First-principles data

With r2SCAN, we obtain for Mg3Au2Ga4 (space group #12) a states at the Fermi level per eV per atom of its element (Au 5d) of 0.062, a states at the Fermi level per eV per atom of its element (Ga 4s) of 0.046 and a states at the Fermi level per eV per atom of its element (Ga 4p) of 0.43.
With r2SCAN, we obtain for Sc4TaRh5 (space group P4/mmm) a states at Fermi level with spin-orbit coupling of 0.53 per eV per atom and a cohesive energy with spin-orbit coupling of 5.90 eV/atom.